Simulation summary

| crystal | symmetry | case | method | remark | result |
|---|---|---|---|---|---|
| hcp Hf | - | isolated Ni solute atom | r2SCAN | it replaces Hf | ΔH_sol (elemental solute reference) 0.78 eV; enthalpy of solution at saturation 1.78 eV; solute relaxation volume -12.8 Å³ per solute atom |
| ZrSnTe | P4/nmm | isolated Al solute atom | r2SCAN | it replaces Sn; with a chemical potential of -0.2 eV for the replaced atom | ΔH_sol (elemental solute reference) -0.47 eV |
| YNi2Ge2 | I4/mmm | isolated Nb solute atom | r2SCAN | it replaces Y; with a chemical potential of -2.53 eV for the replaced atom | ΔH_sol (elemental solute reference) 0.13 eV |
| NaCl-type ErP | - | isolated Mn solute atom | r2SCAN | it replaces Er; with a chemical potential of -3.72 eV for the replaced atom | ΔH_sol (elemental solute reference) 0.38 eV |
| Pd3Si | Pnma | dilute B solute on Si's site | r2SCAN | with a chemical potential of -2.33 eV for the replaced atom | ΔH_sol (elemental solute reference) -0.71 eV |
| orthorhombic W2C | - | isolated Au solute atom | r2SCAN | it replaces W; with a chemical potential of 0.0 eV for the replaced atom | ΔH_sol (elemental solute reference) 2.93 eV |
| Mn | P4132 | dilute Sc solute | r2SCAN | it replaces Mn | ΔH_sol (elemental solute reference) 0.14 eV; solute relaxation volume 8.5 Å³ per solute atom |
| Ti4GeSi3 | P2_1/m | isolated Ga solute atom | r2SCAN | it replaces Si; with a chemical potential of -0.27 eV for the replaced atom | ΔH_sol (elemental solute reference) 0.08 eV |
| Sc3Fe2Si3 | Cmcm | isolated P solute atom | r2SCAN | it replaces Si; with a chemical potential of -1.07 eV for the replaced atom | ΔH_sol (elemental solute reference) -2.37 eV |
| L12 Fe3Ga | Pm-3m | dilute Al solute | r2SCAN | it replaces Ga; with a chemical potential of -0.46 eV for the replaced atom | ΔH_sol (elemental solute reference) -0.64 eV |
| Ru9Zn7Sb8 | Fm-3m | isolated Al solute atom | r2SCAN | it replaces Zn; with a chemical potential of -0.28 eV for the replaced atom | ΔH_sol (elemental solute reference) -1.22 eV |
| orthorhombic Mo2C | - | dilute N atom occupying a C lattice site | r2SCAN | with a chemical potential of -0.4 eV for the replaced atom | ΔH_sol (elemental solute reference) -0.91 eV |
| In | I4/mmm | dilute W solute | r2SCAN | it replaces In | ΔH_sol (elemental solute reference) 3.03 eV; enthalpy of solution at saturation 3.03 eV; solute relaxation volume -26.2 Å³ per solute atom |
| α-Ta | - | isolated Mn solute atom | r2SCAN | it replaces Ta | ΔH_sol (elemental solute reference) 0.33 eV; enthalpy of solution at saturation 0.59 eV; solute relaxation volume -7.4 Å³ per solute atom |
| hexagonal Ti5Si3 | - | isolated As solute atom | r2SCAN | it replaces Si; with a chemical potential of -2.13 eV for the replaced atom | ΔH_sol (elemental solute reference) -2.73 eV |
| Ta4C3N | Pm-3m | dilute Ge solute | r2SCAN | it replaces Ta; with a chemical potential of -1.38 eV for the replaced atom | ΔH_sol (elemental solute reference) 2.80 eV |
| NbP | I4_1md | isolated Sb solute atom | r2SCAN | it replaces P; with a chemical potential of -1.6 eV for the replaced atom | ΔH_sol (elemental solute reference) 1.03 eV |
| hexagonal TaB2 | - | isolated Au solute atom | r2SCAN | it replaces B; with a chemical potential of -0.46 eV for the replaced atom | ΔH_sol (elemental solute reference) 3.77 eV |
| Ca2Pd5Cu2In | P4/mbm | dilute Zr solute | r2SCAN | it replaces Ca; with a chemical potential of -1.31 eV for the replaced atom | ΔH_sol (elemental solute reference) -1.02 eV |
| tetragonal Fe2B | I4/mcm | isolated Si solute atom | r2SCAN | it replaces B; with a chemical potential of -0.73 eV for the replaced atom | ΔH_sol (elemental solute reference) 0.07 eV |
| YNi12B6 | R-3m | isolated Si solute atom | r2SCAN | it replaces B; with a chemical potential of -0.95 eV for the replaced atom | ΔH_sol (elemental solute reference) -0.85 eV |
| TiV3N4 | Pm-3m | isolated Mg solute atom | r2SCAN | it replaces V; with a chemical potential of -1.68 eV for the replaced atom | ΔH_sol (elemental solute reference) -1.77 eV |
| Fe2CoGe | F-43m | dilute B atom occupying a Ge lattice site | r2SCAN | with a chemical potential of -0.03 eV for the replaced atom | ΔH_sol (elemental solute reference) 1.27 eV |
| hcp Ru | P63/mmc | dilute Sb solute | r2SCAN | it replaces Ru | ΔH_sol (elemental solute reference) 0.91 eV; enthalpy of solution at saturation 1.34 eV; solute relaxation volume 6.0 Å³ per solute atom; strongest solute–vacancy binding energy among neighboring sites 0.69 eV |